Computed values

amorphous In2O3, O atom (bonded to 4 In; 2.69 Å from the defect) at interstitial H (charge -1; as H on metal; nearest metals In at 2.0 Å, In at 2.1 Å, In at 2.4 Å, In at 2.8 Å and In at 3.3 Å) | LAK on r2SCAN geometries (remark: such values missed their lab check; a learned potential made the glass; usually not the lowest form at this charge) | ¹⁷O NMR quadrupolar coupling parameter C_Q 3.22 MHz
amorphous In-Ga-O with In:Ga = 3:1, O atom (bonded to 4 In; 3.55 Å from the defect) at an O vacancy (charge +2; the missing O was bonded to 4 In; nearest metals In at 2.1 Å, In at 2.2 Å, In at 2.4 Å, In at 2.6 Å and In at 3.5 Å) | r²SCAN (remark: such values missed their lab check; a learned potential made the glass; the structure isn't a minimum in HSE06) | ¹⁷O NMR quadrupolar coupling parameter C_Q -1.83 MHz | ηQ 0.84